Simulation summary

## Hg2SSe3Zn2 (space group Pm, #6)
DFT (PBEsol) results
energy of formation: -0.43 eV per atom

## β-CdH2O2, +4.5% strain applied along the [11-20] axis
DFT (LDA) results
mean electron mass: 0.30 electron masses

## HfO7TiY2 (space group Cm, #8)
DFT (PBEsol) results
shortest distance from Hf to its first shell of neighbours: 1.950 Å
longest distance from Hf to its first shell of neighbours: 1.992 Å

## Ge2SSe (space group Pmn21)
rev-vdW-DF2 results
volume: 22.3 Å³ per atom